Calculated properties

Task: estimate the r²SCAN result for tetragonal Ta2GaSb3 (P-4m2, No. 115).
Answer: mean Bader atomic volume of tantalum 16.4 Å^3, mean Bader atomic volume of gallium 16.1 Å^3 and mean Bader atomic volume of antimony 24.4 Å^3

Task: estimate the r²SCAN result for Er3Co11B4 (P6/mmm).
Answer: 5d orbital population per Er atom (occupied states) 2.3, occupied Er 5d band center relative to the Fermi level -2.92 eV, 3d orbital population per Co atom (occupied states) 7.8, occupied Co 3d band center relative to the Fermi level -2.50 eV, 2p orbital population per B atom (occupied states) 2.7 and occupied B 2p band center relative to the Fermi level -4.13 eV